Formula & Space group & Case & Functional & Remark & Total magnetization of the cell [μB] & Highest spin magnetic moment among all atomic sites [μB] \\
\hline
NaLiO & P63/mmc & neutral Li vacancy, 24-atom cell & PBE+D3(BJ) & doubtful: the moment doesn't fit the electron count, so bands are partly filled on this k-mesh & 0.751 & 0.163 \\